DFT results

crystal	case	theory	remark	result
M-phase (P21/c) HfO2 (100) film with 4 layers of metal ions and vacuum on both sides	unpassivated	r²SCAN+rVV10	the same calculation in HSE06 missed its lab check; the k-mesh can miss a band edge	ionisation potential from the bulk valence band maximum averaged over the two faces 7.94 eV
free-standing ZrO2 slab (parent phase: polar orthorhombic Pca21, orientation: (011), cation layers: 12)	polar axis [001], coverage of 3 H2O per 38 Å² on each face, with 1 H⁺ per 38 Å² shifted from the positive face to the negative face	one-shot HSE06 on r²SCAN+rVV10 orbitals and geometries	this method missed its lab check; sensitive to the arrangement of H; the k-mesh can miss a band edge	ionization energy (IE) from the bulk VBM at the face with positive polarization charge 7.31 eV; IP (bulk VBM, P⁻ surface) 6.80 eV
antipolar o-Hf0.5Zr0.5O2 (100) film (Pbca, freestanding, 6 cation layers thick)	bare slab biaxially strained by -1.5%, Hf and Zr on alternating cation planes, indices based on a 10.0 × 5.2 × 5.1 Å unit cell	HSE06 on r²SCAN+rVV10 geometries	this method missed its lab check; the k-mesh can miss a band edge	E_vac − E_VBM(bulk) on the side with the higher vacuum level 8.77 eV; ionisation potential from the bulk valence band maximum at the lower-vacuum-level face 8.45 eV